Calculated properties

[r2SCAN] AlRu3Ge2 [P4/mmm, No. 123]: plasma frequency = 6.26 eV, rms Fermi velocity = 9.18 ×10⁵ m/s, resistivity times mean free path = 11.9 ×10⁻¹⁶ Ω m², lowest plasma frequency = 5.56 eV, highest plasma frequency = 6.58 eV, resistivity times mean free path along best axis = 10.8 ×10⁻¹⁶ Ω m²
[r2SCAN] Pa4AmO10 [R-3m]: sizes of spin moments (with spin-orbit coupling, Am) = 5.43 μB, net spin moment (with spin-orbit coupling) = 5.28 μB per formula unit
[HSE06] TiZrN [Pmmn, No. 59]: theoretical band gap = 0.00 eV
[r2SCAN] ZnPt6Rh [P4/mmm, No. 123]: mean interband ε2 from 800 to 2500 nm = 61
[r²SCAN+rVV10] Ba4GaAs4 [P42/nmc]: shear modulus = 17.7 GPa, Young's modulus = 46.4 GPa, Poisson ratio = 0.31, density = 5.08 g/cm³, hydrostatic bulk modulus = 40.0 GPa, universal anisotropy index = 0.68
[r2SCAN] Zn2P2O7 [P-1, No. 2]: electrons per atom (filled shells, Zn 3d) = 10, band centre from the valence band top (filled shells, Zn 3d) = -4.02 eV, electrons per atom (filled shells, P 3p) = 1.1, band centre from the valence band top (filled shells, P 3p) = -5.84 eV, electrons per atom (filled shells, O 2p) = 5.1, band centre from the valence band top (filled shells, O 2p) = -3.35 eV
[r²SCAN+rVV10] Cs2Mg(SCN)4·2H2O [C2/c, No. 15]: electrons per atom (filled shells, N 2p) = 3.8, band centre from the valence band top (filled shells, N 2p) = -3.38 eV, electrons per atom (filled shells, H 1s) = 0.4, band centre from the valence band top (filled shells, H 1s) = -8.31 eV, electrons per atom (filled shells, S 3p) = 4.3, band centre from the valence band top (filled shells, S 3p) = -1.82 eV
[r2SCAN] InRh3La2Ge4 [P-4m2, No. 115]: states at the Fermi level per eV per atom of its element (La 5d) = 0.59, states at the Fermi level per eV per atom of its element (La 4f) = 0.090, states at the Fermi level per eV per atom of its element (Rh 4d) = 0.57, states at the Fermi level per eV per atom of its element (In 5s) = 0.018, states at the Fermi level per eV per atom of its element (In 5p) = 0.21, states at the Fermi level per eV per atom of its element (Ge 4s) = 0.029
[r2SCAN] NbTaTi14 [Amm2, No. 38]: nearest neighbours (Ti–Ti) = 2.63 Å, nearest neighbours (Ti–Nb) = 2.66 Å, nearest neighbours (Ti–Ta) = 2.83 Å
[r2SCAN] CaRh4Sb2 [P42/mnm]: reflectance (450 nm) = 54 %, reflectance (550 nm) = 60 %, reflectance (633 nm) = 64 %, reflectance (650 nm) = 63 %
[r²SCAN+rVV10] Sr3Ba3As4P2 [P-62m, No. 189]: bulk modulus = 42 GPa
[r2SCAN] YSrON [Pbcm, No. 57]: volume = 18.6 Å³ per atom
[r2SCAN] SnSr2S5 [P21212, No. 18]: electron density of states mass = 0.40 m_e, effective density of conduction states at 300 K = 6.4e+18 per cm³, distance to the next conduction band = 0.27 eV, hole mass = 3.9 m_e, hole density of states mass = 4.0 m_e, effective density of valence states at 300 K = 2e+20 per cm³
[r2SCAN] Cu2Ca [P6/mmm, No. 191]: shear modulus = 25.5 GPa, Young's modulus = 66.9 GPa, Poisson ratio = 0.31, density = 4.79 g/cm³, hydrostatic bulk modulus = 55.1 GPa, universal anisotropy index = 0.41
[r²SCAN+rVV10] Sc2CF2 [P-3m1, No. 164]: distance to the next valence band = 0.00 eV
[r2SCAN] PbLa3C [Pm-3m, No. 221]: colour CIELAB (L*) = 72, colour CIELAB (a*) = -3, colour CIELAB (b*) = -2, colour CIELAB (C*) = 4
[r²SCAN+U+rVV10] Mn(SO4)2·2H2O [P-1, No. 2]: energy of formation = -1.38 eV per atom
[r²SCAN+rVV10 shifted to the HSE06 gap] LiBC2O4F2·2H2O [P21/c]: refractive index at 589 nm (nearly perpendicular to the ab plane) = 1.44, refractive index at 589 nm (along b) = 1.45, refractive index at 589 nm (at 9° from a) = 1.62
[r2SCAN] Ag3Cr3TiS8 [Cm]: bulk modulus = 65 GPa
[r2SCAN] Rh2Ce3Ge2 [Pbcm, No. 57]: energy of formation = -0.93 eV per atom
[r2SCAN] V2W2Cr [C2/m]: volume = 13.9 Å³ per atom
[r²SCAN+rVV10 shifted to the HSE06 gap] C9H14N2O2S [P-1, No. 2]: refractive index at long wavelengths = 1.77, electronic permittivity = 3.12, refractive index at 589 nm = 1.83, birefringence at long wavelengths = 0.401, birefringence at 589 nm = 0.503, Abbe number = 15
[r2SCAN] AuBaGe3 [I4mm, No. 107]: volume = 22.7 Å³ per atom
[r2SCAN] Pd8TeSe2 [C2/m, No. 12]: nearest neighbours (Pd–Se) = 2.47 Å, nearest neighbours (Pd–Te) = 2.68 Å